{"formula": "Na2SbBr5", "sg": "P-1", "case": "window: 150 450", "xc": "HSE06+D3", "scattering efficiency of the strongest Raman line between 150 and 450 cm⁻¹ in HSE06 [10⁻⁹ per cm and steradian]": 4967.3, "scattering efficiency of all the Raman lines between 150 and 450 cm⁻¹, longitudinal ones aside, in HSE06 [10⁻⁹ per cm and steradian]": 9661.2, "share of the strongest Raman line between 150 and 450 cm⁻¹ in the spectrum's area, in HSE06 [%]": 41, "highest vibration at Γ, without the longitudinal shift, in HSE06 [cm⁻¹]": 257}